WSTe (space group R3m) (+1.5% shear strain between [0001] and [1-100]) was studied in PBE+D3(BJ), where its mean distance to the closest neighbouring atom equals 2.521 Å, its smallest first-neighbour distance of tellurium equals 2.719 Å and its longest Te–neighbour distance in the first coordination sphere equals 2.722 Å.
Within DFT (PBE), Ge3Si3N8 (space group Pm) is found to have an electron effective mass of 0.40 m₀.